1. orthorhombic HfO2 (hafnium oxide) (Pca2_1, No. 29), Y_Hf–H_i center, in its lowest form at each charge: HSE06 (remark: not checked against measurements) relaxation volume (charge -2, Fermi level at the valence band top) 9.6 Å³, relaxation volume (charge -2, Fermi level at the conduction band bottom) 6.8 Å³, slope of the formation energy with tensile biaxial strain in the (001) plane (charge -2, Fermi level at the valence band top) -99 meV/%, slope of the formation energy with tensile strain under uniaxial stress along [100] (charge -2, Fermi level at the valence band top) 16 meV/%